Simulation summary

PdAuSn2, (10-10) film, about 15 Å thick
functional: r2SCAN
density of states within about 0.2 eV of the Fermi level: 0.422 states/eV per atom

monoclinic Ga4Ru3 (001) surface (No. 12), 4.8 Å thick film
functional: r2SCAN
density of states within about 0.2 eV of the Fermi level: 1.108 states/eV per atom